DFT results

formula  symmetry  system  method  result
ordered Mg0.75Zn0.25O  C2/m, no. 12  (001) biaxial strain, ε = -3.6%  PET-OMAD-S+D3(BJ) (machine-learned potential)  strain energy Es 29.43 meV per atom; average in-plane normal stress (+ tensile, − compressive) -15.14 GPa
ZrHfO4  I-4m2  -  GGA-PBEsol  calculated energy gap 4.0 eV